Relaxed structures from a DFT study of Se on O's site in Zn2SnO4 (P4122)

They can include metastable forms and reference structures, such as a clean host or a free molecule. Learned potentials proposed many of the starting structures, and made any amorphous part.

A periodic cell (O63SeSn16Zn32, charge +1, net moment 1 μB), relaxed in DD-RSH-CAM with forces of up to 0.20 eV/Å left:
112
Lattice="6.133 6.133 -8.6148 6.133 -6.133 -8.6148 -6.133 6.133 -8.6148" pbc="T T T"
Zn 4.757 6.122 -23.725
O 6.064 4.559 -23.622
O 4.486 6.002 -21.694
O 4.548 3.196 -21.631
Zn 6.128 4.753 -21.504
O 7.741 3.202 -21.435
Zn 3.907 7.674 -20.917
O 2.942 4.537 -19.509
Sn 7.593 3.024 -19.394
O 6.263 4.521 -19.421
O 2.927 1.592 -19.279
O 6.22 1.564 -19.335
O 9.072 1.576 -19.278
O 2.811 7.703 -19.294
Zn 4.6 4.582 -18.316
O 1.576 0.095 -17.28
O 7.719 0.085 -17.272
O 1.595 2.938 -17.331
O 7.732 2.917 -17.34
O 1.597 6.225 -17.273
O 1.611 9.071 -17.329
O 4.545 0.084 -17.187
O 10.697 0.102 -17.163
Zn 0.011 1.41 -17.226
Zn 6.124 1.384 -17.241
Sn 9.199 1.447 -17.223
Sn 3.066 1.451 -17.228
Zn 0.03 7.53 -17.213
Sn 3.079 7.582 -17.238
O 4.535 2.932 -17.133
O 4.569 6.218 -17.148
Zn 1.556 4.59 -16.152
Zn 7.694 4.534 -16.124
O 3.193 1.6 -15.178
O 9.326 1.618 -15.174
O 3.215 7.737 -15.188
Zn 4.718 0 -15.088
O -0.093 1.599 -15.117
O 6.015 1.576 -15.149
Sn -1.447 3.098 -15.115
Sn 4.671 3.075 -15.089
Zn -1.371 6.14 -15.055
O -0.07 7.714 -15.119
Sn -1.419 9.202 -15.059
O 3.202 -1.587 -14.979
O -0.074 4.561 -15.015
O 3.208 4.554 -14.978
O 6.042 4.553 -15.028
Zn 4.696 6.127 -15.046
Zn 7.618 1.548 -14.055
Zn 1.545 1.569 -13.989
Zn 1.563 7.683 -14.002
O -1.655 3.227 -13.089
O 4.539 -2.922 -13.031
Sn 9.168 -1.503 -12.954
O 4.546 -0.087 -12.976
O 4.552 3.212 -13.034
O -1.569 6.037 -12.959
O 4.565 6.059 -12.972
Sn 3.068 -1.455 -12.937
Zn 6.124 -1.387 -12.923
O 7.731 -0.073 -12.889
Zn 0.015 4.737 -12.908
Sn 3.09 4.707 -12.937
Zn 6.13 4.741 -12.932
O 1.596 6.051 -12.87
O 7.705 -2.94 -12.816
O 1.583 -0.073 -12.822
O 1.641 3.231 -12.795
O 7.746 3.174 -12.817
Zn 4.595 1.555 -11.862
Zn -1.549 7.675 -11.84
O 2.98 -1.635 -10.872
Se -0.259 1.4 -10.901
O -3.201 4.527 -10.884
O 3.001 4.58 -10.866
Sn 7.593 -3.058 -10.759
O 6.236 -1.57 -10.827
Zn 7.497 0.008 -10.764
Sn 7.544 3.088 -10.756
O 0.139 4.583 -10.8
O 6.221 4.582 -10.825
Zn 1.409 6.161 -10.775
O 6.23 -4.54 -10.714
O 6.189 1.599 -10.706
Sn 1.575 3.161 -10.726
Zn 1.651 -0.162 -10.64
O 2.953 1.588 -10.631
Zn 4.63 -1.55 -9.679
Zn -1.54 4.591 -9.711
Zn 4.627 4.607 -9.662
O 1.608 2.901 -8.691
O 1.654 0.067 -8.605
O 4.591 0.088 -8.559
Sn 3.127 1.458 -8.58
O 4.544 -3.202 -8.526
O -1.557 2.904 -8.531
O 4.569 2.945 -8.496
Zn 0.11 1.304 -8.36
Zn -4.582 4.592 -7.542
Zn 1.546 4.591 -7.526
O 3.231 1.591 -6.542
Sn -1.455 3.075 -6.462
O 3.206 -1.563 -6.375
O -0.09 1.579 -6.433
O 3.19 4.492 -6.379
O -0.097 4.556 -6.414
Zn 1.579 1.547 -5.354
Sn 3.053 -1.427 -4.323
O 1.571 -0.089 -4.254
Zn -1.53 1.561 -3.229
Zn 1.406 0.015 -2.151

A periodic cell (O63SeSn16Zn32), relaxed in DD-RSH-CAM:
112
Lattice="6.133 6.133 -8.6148 6.133 -6.133 -8.6148 -6.133 6.133 -8.6148" pbc="T T T"
Zn 4.75 6.122 -23.724
O 6.06 4.559 -23.624
O 4.474 6.001 -21.7
O 4.539 3.192 -21.631
Zn 6.128 4.793 -21.499
O 7.753 3.185 -21.431
Zn 4.045 7.676 -20.822
O 2.934 4.534 -19.509
Sn 7.588 3.032 -19.398
O 6.239 4.497 -19.435
O 2.927 1.59 -19.277
O 6.223 1.562 -19.332
O 9.077 1.584 -19.277
O 2.795 7.698 -19.294
Zn 4.596 4.588 -18.312
O 1.578 0.092 -17.276
O 7.722 0.095 -17.267
O 1.597 2.935 -17.331
O 7.733 2.922 -17.344
O 1.582 6.228 -17.272
O 1.587 9.068 -17.33
O 4.548 0.084 -17.188
O 10.694 0.103 -17.168
Zn 0.013 1.406 -17.221
Sn 3.068 1.447 -17.225
Zn 6.126 1.382 -17.241
Sn 9.2 1.454 -17.224
Zn 0.024 7.537 -17.214
Sn 3.075 7.585 -17.237
O 4.538 2.925 -17.131
O 4.508 6.174 -17.104
Zn 1.558 4.596 -16.151
Zn 7.695 4.549 -16.136
O 3.197 1.598 -15.178
O 9.325 1.621 -15.18
O 3.205 7.729 -15.175
Zn 4.723 -0.006 -15.087
O -0.095 1.599 -15.119
O 6.025 1.574 -15.142
Sn -1.449 3.096 -15.109
Sn 4.675 3.069 -15.087
Zn -1.376 6.141 -15.058
Zn 4.694 6.123 -15.055
O -0.072 7.711 -15.109
Sn -1.419 9.201 -15.055
O 3.21 -1.59 -14.98
O 3.204 4.54 -14.973
O 6.045 4.548 -15.029
O -0.077 4.561 -15.016
Zn 7.636 1.547 -14.035
Zn 1.539 1.561 -13.966
Zn 1.565 7.682 -13.998
O -1.654 3.233 -13.087
O 4.55 -2.935 -13.031
Sn 9.166 -1.503 -12.953
O 4.559 -0.098 -12.976
O 4.559 3.212 -13.036
O -1.574 6.038 -12.96
O 4.567 6.055 -12.975
Sn 3.078 -1.47 -12.945
Zn 6.128 -1.393 -12.928
O 1.617 -0.117 -12.905
O 7.718 -0.087 -12.891
Zn 0.016 4.737 -12.903
Sn 3.086 4.7 -12.933
Zn 6.132 4.735 -12.935
O 1.6 6.053 -12.872
O 7.703 -2.949 -12.816
O 1.644 3.243 -12.814
O 7.731 3.188 -12.819
Zn 4.594 1.551 -11.865
Zn -1.544 7.677 -11.84
O 2.963 -1.616 -10.876
O -3.208 4.529 -10.885
O 2.993 4.58 -10.868
Sn 7.59 -3.062 -10.759
O 6.229 -1.577 -10.823
Zn 7.494 0.008 -10.766
Se -0.202 1.431 -10.818
Sn 7.541 3.085 -10.758
O 0.138 4.617 -10.805
O 6.217 4.583 -10.823
Zn 1.417 6.162 -10.776
O 6.229 -4.546 -10.711
Zn 1.607 -0.114 -10.708
O 6.189 1.595 -10.714
Sn 1.551 3.148 -10.731
O 2.998 1.608 -10.634
Zn 4.612 -1.537 -9.681
Zn -1.531 4.57 -9.709
Zn 4.614 4.594 -9.661
O 1.67 2.947 -8.683
O 1.668 0.065 -8.605
O 4.592 0.091 -8.554
Sn 3.122 1.465 -8.59
O 4.543 -3.197 -8.525
O 4.588 2.941 -8.489
O -1.645 2.96 -8.484
Zn 0.073 1.298 -8.431
Zn -4.576 4.584 -7.534
Zn 1.553 4.59 -7.53
O -0.089 1.577 -6.476
O 3.235 1.588 -6.543
Sn -1.458 3.071 -6.465
O 3.204 -1.565 -6.372
O 3.193 4.494 -6.376
O -0.09 4.551 -6.411
Zn 1.572 1.546 -5.38
Sn 3.051 -1.429 -4.321
O 1.569 -0.085 -4.26
Zn -1.531 1.553 -3.229
Zn 1.408 0.01 -2.15

A periodic cell (O63SeSn16Zn32, charge +2, net moment 2 μB), relaxed in DD-RSH-CAM with forces of up to 0.12 eV/Å left:
112
Lattice="6.133 6.133 -8.6148 6.133 -6.133 -8.6148 -6.133 6.133 -8.6148" pbc="T T T"
Zn 4.756 6.115 -23.736
O 4.494 5.994 -21.7
O 4.557 3.19 -21.634
Zn 6.147 4.762 -21.537
O 7.739 3.202 -21.436
Zn 3.795 7.641 -20.987
O 2.945 4.534 -19.522
Sn 7.599 3.037 -19.399
O 6.285 4.597 -19.433
O 2.928 1.597 -19.284
O 6.217 1.584 -19.338
O 9.063 1.579 -19.278
O 2.789 7.727 -19.299
Zn 4.59 4.511 -18.383
O 1.574 0.1 -17.281
O 7.708 0.087 -17.287
O 1.595 2.949 -17.333
O 7.726 2.932 -17.347
O 1.632 6.229 -17.271
O 4.643 6.286 -17.344
O 1.596 9.081 -17.325
O 4.543 0.096 -17.191
O 10.689 0.104 -17.165
Zn 0.008 1.413 -17.228
Zn 6.12 1.396 -17.248
Sn 3.057 1.458 -17.233
Sn 9.194 1.451 -17.227
Zn 0.038 7.52 -17.21
Sn 3.068 7.63 -17.249
O 4.529 2.948 -17.145
Zn 1.552 4.591 -16.15
Zn 7.697 4.546 -16.127
O 3.191 1.619 -15.185
O 6.007 1.595 -15.164
O 9.317 1.613 -15.174
O 3.248 7.695 -15.202
Zn 4.716 0.011 -15.094
O -0.092 1.588 -15.119
Sn -1.445 3.084 -15.108
Sn 4.666 3.093 -15.099
O -0.061 7.703 -15.118
Sn -1.412 9.195 -15.06
O 3.199 -1.589 -14.982
O -0.067 4.546 -14.999
O 3.216 4.59 -14.976
O 6.023 4.591 -15.047
Zn -1.36 6.127 -15.04
Zn 4.711 6.161 -14.975
O -0.067 10.687 -15.012
Zn 7.6 1.555 -14.076
Zn 1.542 1.547 -13.995
Zn 1.563 7.667 -13.992
O -1.652 3.191 -13.069
O 4.537 -2.927 -13.03
Sn 9.176 -1.513 -12.967
O 4.554 -0.086 -12.984
O 4.544 3.219 -13.042
Sn 3.077 -1.46 -12.944
Zn 6.136 -1.375 -12.923
O 7.762 -0.05 -12.89
Zn 0.012 4.704 -12.901
Sn 3.079 4.693 -12.92
Zn 6.127 4.75 -12.927
O -1.559 6.014 -12.944
O 1.583 6.031 -12.851
O 4.552 6.055 -12.942
O 7.702 -2.933 -12.82
O 1.603 -0.075 -12.813
O 1.621 3.188 -12.758
O 7.745 3.166 -12.82
Zn 4.606 1.555 -11.882
Zn -1.553 7.667 -11.847
O 2.997 -1.641 -10.876
O -3.215 4.527 -10.877
O 2.995 4.571 -10.85
Sn 7.59 -3.058 -10.762
O 6.244 -1.562 -10.834
Zn 7.5 0.011 -10.762
Sn 7.518 3.097 -10.758
O 0.12 4.488 -10.787
O 6.209 4.59 -10.83
Zn 1.394 6.155 -10.772
O 6.229 -4.537 -10.713
Zn 1.72 -0.139 -10.672
Se -0.435 1.298 -10.742
O 6.177 1.594 -10.703
Sn 1.6 3.139 -10.711
O 2.938 1.574 -10.633
Zn 4.646 -1.565 -9.677
Zn -1.569 4.6 -9.697
Zn 4.63 4.611 -9.653
O 1.618 2.895 -8.687
O 1.666 0.08 -8.627
O 4.609 0.072 -8.554
Sn 3.159 1.445 -8.571
O 4.543 -3.206 -8.521
O -1.569 2.93 -8.509
O 4.573 2.935 -8.498
Zn 0.199 1.394 -8.294
Zn -4.587 4.605 -7.545
Zn 1.552 4.611 -7.519
O 3.238 1.575 -6.537
O 3.21 -1.573 -6.365
O -0.091 1.584 -6.403
Sn -1.456 3.091 -6.45
O 3.194 4.483 -6.387
O -0.092 4.565 -6.411
Zn 1.599 1.545 -5.329
Sn 3.057 -1.441 -4.313
O 1.573 -0.098 -4.253
Zn -1.535 1.565 -3.21
Zn 1.403 0.019 -2.151
